{"formula": "h-BN", "sg": "P63/mmc", "case": "Si on B's site next to Si on B's site, at the measured lattice, charge +1, spin 1/2, about C1 symmetry", "xc": "DD-PBE0 on HSE06 geometries", "sum of B atomic spin populations [electrons]": 0.09, "sum of N atomic spin populations [electrons]": 0.31, "sum of Si atomic spin populations [electrons]": 0.60}